{"formula": "N vacancy near the interface of Si3N4 deposited on the polar faces of Al0.25Ga0.75N", "case": "amorphous Si3N4 on Al0.25Ga0.75N(000-1) (N face), interface no. 2, 2.3 Å from the interface into the Si3N4, site with 3 Si nearest neighbours", "xc": "TASK", "remark": "one site in one model; the defect moves or rebonds away from this site; not converged with the cell's size; the same calculation in HSE06 missed its lab check", "effective correlation energy U (charge -2) [eV]": -1.32}
{"formula": "Al(CH3CH(CH2)CH3)2Cl adsorbed on Al-terminated γ-TiAl(110)", "xc": "rev-vdW-DF2", "remark": "some starts fell apart, so it may be short-lived", "Al-Cl bond length within the adsorbate [Å]": 2.43}
{"formula": "clean (001) face of HfO2 in the monoclinic phase", "case": "surface O atom (bonded to 2 Hf, and to C of the adsorbate; 0.2 Å above the adsorbate-free surface's top heavy atom) beside intact adsorbed acetylacetone (enol), coverage 0.95 × 10¹⁴ cm⁻²", "xc": "HSE06 ΔSCF on r2SCAN+rVV10 geometries", "remark": "its lab check passed, but had no case like this; the surface is metastable, as it has a lower form; at best metastable, as a reacted form is lower; a bond of the surface opens", "core-level O 1s binding energy (from the vacuum level of the adsorbate-free surface, calibrated to one measured line) [eV]": 537.03, "core-level O 1s binding-energy shift (relative to the substrate's own line) [eV]": 0.98}
{"formula": "amorphous 1:3:2 indium-gallium-zinc oxide", "case": "O atom (bonded to 1 In, 1 Ga and 1 Zn at 1.82 to 2.08 Å), defect-free, melt-quenched sample 5", "xc": "DFT-r2SCAN", "remark": "such values missed their lab check; a learned potential made the glass", "quadrupole coupling C_Q of ¹⁷O [MHz]": 5.56, "field-gradient asymmetry η": 0.44}
{"formula": "CH3C(C)CH3(a) → CH3C(C)CH2(a) + H(a) on the Si-terminated (10-12) face of TaSi2", "xc": "harmonic transition-state theory on optB88-vdW//rev-vdW-DF2", "remark": "the same calculation in rev-vdW-DF2 missed its lab check on barriers; the surface itself rearranges", "log10 of the backward rate constant in s⁻¹ (300 °C, per site at unit coverages)": 5.4}
{"formula": "gaseous RhCp(C4H6)", "case": "name: (butadiene)(cyclopentadienyl)rhodium", "xc": "ωB97M-V//ωB97X-D3(BJ)", "C 2p share of the orbital emptied by vertical ionization [%]": 59, "Rh 4d share of the orbital emptied by vertical ionization [%]": 34, "root-mean-square radius of the orbital emptied by vertical ionization [Å]": 2.0}
{"formula": "decomposition of adsorbed Al(CH3)Cl2 to adsorbed AlCl2 and adsorbed CH3 on Al/Sc-terminated Al3Sc(111)", "xc": "rev-vdW-DF2", "remark": "this method puts whole depositions too far uphill", "reaction energy (each species adsorbed separately) [eV]": 0.22}
{"formula": "gaseous SnMe3(CH2tBu)", "case": "name: trimethyl(neopentyl)tin", "xc": "ωB97X-D3(BJ)", "Hirshfeld charge on the Sn atom [e]": 0.49, "Hirshfeld charge on each methyl ligand [e]": -0.14, "Hirshfeld charge on the neopentyl ligand [e]": -0.09}
{"formula": "CCHC adsorbed on Rh(111) precovered with 2.0 CN per nm²", "case": "1.01 nm² cell", "xc": "rev-vdW-DF2", "net Bader charge on the adsorbate [e]": -0.54, "work function change on adsorption [eV]": -0.10, "highest harmonic wavenumber of the adsorbate [cm-1]": 3047}
{"formula": "the reaction WF6* + Si* → WF5* + SiF* on Si-terminated tetragonal WSi2(112)", "xc": "harmonic transition-state theory on optB88-vdW//rev-vdW-DF2", "remark": "the same calculation in rev-vdW-DF2 missed its lab check on barriers; the surface itself rearranges; DFT didn't follow the whole path", "log10 of the backward rate constant in s⁻¹ (300 °C, per site at unit coverages)": -0.6}
{"formula": "titanium mononitride", "sg": "Fm-3m, cubic", "case": "[100] tensile deformation with full transverse and shear relaxation", "xc": "RPBE", "remark": "the same calculation in r2SCAN missed its lab check; in r2SCAN an instability sets in before the peak", "ideal tensile strength (first peak of the true stress) [GPa]": 28.4}
{"formula": "beta-Ga2O3", "sg": "C2/m", "case": "interstitial O next to interstitial O, charge +1, spin 1/2, about C1 symmetry, nucleus: Ga with 6 O at 1.92 to 2.08 Å, 2.94 Å from the atom with the most spin", "xc": "DD-PBE0 on HSE06 geometries", "remark": "this charge is never the stable one; the isotropic part lacks core polarization", "isotropic ⁶⁹Ga hyperfine coupling a [MHz]": -17.9, "axial ⁶⁹Ga hyperfine coupling b (A∥ = a + 2b) [MHz]": 0.10}
{"formula": "β-Si3N4(0001) with 6.0 Si-H/nm² and 6.0 NH/nm²", "case": "reaction N-H* + RuO4 → N-RuO3(OH)*, 1.50 nm² slab cell, gas phase at 10 Pa", "xc": "transition-state theory on r2SCAN+rVV10", "remark": "this method missed its lab check on sticking probabilities; an electron probably moves on adsorption; with estimated vibrations", "log10 of the prefactor of the reaction from the adsorbed state in s⁻¹ (250 °C)": 12.2, "log10 of the rate constant of the reaction from the adsorbed state in s⁻¹ (250 °C)": -3.8}
{"formula": "amorphous Al2O3 with 7.2 OH per nm²", "case": "inhibitor layer of ethanethiol (bound by EtSH + OH* → C2H5S* + H2O), 1.11 nm² cell", "xc": "HSE06-D3(BJ)//r2SCAN+rVV10", "remark": "r2SCAN+rVV10 missed its lab check on layers' densities and losses; one patch of a glass that a learned potential made; the slab has a lower form", "reaction energy per added molecule (from 0 to 0.9 per nm²) [eV]": 0.04, "reaction energy per added molecule (from 0.9 to 1.8 per nm²) [eV]": -0.02, "reaction energy per added molecule (from 1.8 to 2.7 per nm²) [eV]": -0.16, "reaction energy per added molecule (from 2.7 to 3.6 per nm²) [eV]": 0.07}
{"formula": "gas-phase ion-pair formation e⁻ + AlBr3(PMe3) → AlBr2(PMe3)⁺ + Br⁻ + e⁻", "xc": "B2GP-PLYP-D3(BJ)//ωB97X-D3(BJ)", "remark": "not checked against measurements", "thermochemical threshold energy at 0 K [eV]": 6.89}
{"formula": "chlorine substituting for oxygen in amorphous gallium zinc oxide with Ga:Zn = 1:1", "case": "in place of an O atom that had two Ga neighbors at 1.84 and 1.86 Å and one Zn neighbor at 1.94 Å", "xc": "DFT-HSE06", "remark": "a learned potential made the glass; not checked against measurements; one site in one model; includes a lasting rearrangement of the glass", "transition level below conduction band (+1/-1) [eV]": -0.22}
{"formula": "SiHBr2(a) → SiBr2(a) + H(a) on the Si-terminated (110) face of Mo3Si", "xc": "RPBE//rev-vdW-DF2", "activation barrier from the adsorbed reactant [eV]": 0.21}
{"formula": "aqueous ligand substitution [MoO2(OH)2(H2O)] + C2H6O2 → [MoO2(C2H5O2)(OH)(H2O)] + H2O", "case": "ligand, in any protonation state: ethylene glycol", "xc": "ωB97M-V/C-PCM//B3LYP-D4 with no outer waters", "remark": "not checked against measurements, and ωB97M-V/SMD's mean absolute error on binding constants is 8.1 log units", "log10 of the equilibrium constant at 25 °C": 2.6}
{"formula": "ZrHF2⁺ → H⁺ + ZrF2 in the gas phase", "xc": "ωB97M-V//ωB97X-D3(BJ)", "remark": "not checked against measurements; a ground state's spin is unsure", "dissociation energy at 0 K [eV]": 9.03}
{"formula": "Ir(PF3)4 dissociation into Ir(PF3)3 and PF3 on the Si-terminated (011) surface of IrSi (lattice axes b < a < c)", "xc": "rev-vdW-DF2", "Ir-P distance in the transition state (breaking bond) [Å]": 3.02, "magnitude of the transition state's imaginary frequency (rigid slab) [cm-1]": 43, "net Bader charge on the adsorbate in the transition state [e]": -0.41, "zero-point correction to the forward barrier [eV]": 0.00}
{"formula": "Si–Si scission by aqueous NH4⁺/HF2⁻ in Si(SiH3)F2-SiH3 (Si cluster model)", "case": "extra explicit H2O: 3, etchant: 1 mol/L, preassociated, mechanism: associative, path: alternative to lowest found", "xc": "LC-ωPBE-D3(BJ)/SMD//B3LYP-D4", "remark": "this method missed its lab check; rough, as a constrained structure stands in for a saddle", "Gibbs energy barrier at 25 °C (largest rise from the reactants or any minimum reached first) [kJ/mol]": 89.8}
{"formula": "amorphous InGaZnO4 cooled from the melt at 270 K/ps", "case": "O atom (bonded to 1 In, 2 Ga and 1 Zn; 3.65 Å from the defect) at interstitial H (charge +1; as a hydroxyl; nearest metals Ga at 2.3 Å, Ga at 2.7 Å, Zn at 2.7 Å, In at 2.8 Å and Zn at 3.0 Å)", "xc": "HSE06 on r2SCAN geometries", "remark": "such values missed their lab check; a learned potential made the glass", "quadrupole coupling C_Q of ¹⁷O [MHz]": 3.52}
{"formula": "gas-phase reaction ZnCl2(NH3) → ZnCl2 + NH3", "xc": "PBE0-D3(BJ)", "Zn-N distance to the leaving ligand in the reactant [Å]": 2.110, "total Wiberg-Mayer bond order to the leaving ligand": 0.20, "relaxed force constant of the bond that breaks [N/m]": 83, "Bader charge on the leaving ligand in the reactant [e]": 0.14, "electronic dissociation energy to unrelaxed fragments [kJ/mol]": 118}
{"formula": "3R-molybdenum(IV) sulfide", "case": "Te on the S site, site 3a, first coordination shell 3 × Mo, average site–Mo distance 2.40 Å", "xc": "r2SCAN+rVV10 with HSE06 band edges", "only stable charge [e]": 0.00}